Calculations on BaY2ZnSe5 (I4/mcm) with DFT (PBEsol) yield an average electron effective mass of 0.37 m_e.

With DFT (PBEsol), we obtain for LaIrH6 (R-3m) an average electron effective mass of 0.57 m_e.

With r2SCAN meta-GGA, we obtain for YVSe4 (I4_1/amd) an average electron effective mass of 0.57 m_e.

With TASK, we obtain for BaMgTe2 (R3m) an average electron effective mass of 0.52 m_e.

With r2SCAN meta-GGA, we obtain for K2Li2ZrSe4 (C222) an average electron effective mass of 1.17 m_e.

Calculations on Hf2SnS4Se2 (P-3m1) with vdW-DF-cx (remark: doubtful: the gap is so narrow that the bands may be inverted) yield an average electron effective mass of 0.48 m_e.

Calculations on LaCuO2 (P63/mmc) with DFT (PBEsol) yield an average electron effective mass of 0.86 m_e.

With r²SCAN+D3(BJ), we obtain for MgBiSbF12 (P1) an average electron effective mass of 1.50 m_e.

Calculations on BaSrC4 (P-1) with TASK yield an average electron effective mass of 0.55 m_e.

Calculations on Rb5CuO2Te (P4/mmm) with DFT (PBEsol) yield an average electron effective mass of 0.50 m_e.

With r2SCAN meta-GGA, we obtain for NaLiTeO4 (I-4) an average electron effective mass of 0.65 m_e.

With r2SCAN meta-GGA, we obtain for CsRbIn2I6 (Cm) (remark: doubtful) an average electron effective mass of 1.41 m_e.

Calculations on Ti3Pt3GeSi2 (Imm2) with r2SCAN meta-GGA (remark: doubtful) yield an average electron effective mass of 0.55 m_e.

With AM05, we obtain for K2Na2Mg3ZnP4 (Fmm2) an average electron effective mass of 0.19 m_e.

With HSE06 hybrid DFT, we obtain for Sr2CaSe3 (P-3m1) an average electron effective mass of 0.38 m_e.

Calculations on CdHgZn2Se4 (P-42m) with PBEsol+D3(BJ) (remark: doubtful: the gap is so narrow that the bands may be inverted) yield an average electron effective mass of 0.03 m_e.